Simulation summary

We ran DFT-r2SCAN on a La substitutional on Ba (10-fold site) in Ba₂V₃O₉ (P2₁) (site fraction 1/4) and found that its total spin moment per cell is 3 μ_B and its largest local magnetic moment (spin contribution) is 1.252 μ_B. When a neutral vacant Mn site in MnFe₂Ni (P-6m2) (periodic cell with 36 atoms) is calculated with N12 (remark: doubtful), the total spin moment per cell is 74.68 μ_B. When a Bi substitutional on Ge in thortveitite-type In₂Ge₂O₇ (C2/m) (site fraction 1/6) is calculated with DFT-PBEsol, the total spin moment per cell is 0.926 μ_B and the largest local magnetic moment (spin contribution) is 0.210 μ_B. We ran TASK on a Ta substitutional on Np (next to 4 O and 2 S) in Np₄SO₃ (Pm-3m) (25% Ta doping) and found that its total spin moment per cell is 11.99 μ_B and its largest local magnetic moment (spin contribution) is 4.203 μ_B.